Calculated properties

* Ir₂Ti₂SiGe (space group Pmn2₁): r2SCAN+D3(BJ) (remark: doubtful: it includes the strain energy of another functional's geometry) formation energy per atom -0.95 eV/atom
* CrNi2 (space group I4/mmm), (001) surface, 21.3 Å film: DFT-LDA electronic density of states near the Fermi level (within about 0.2 eV) 1.124 states/eV per atom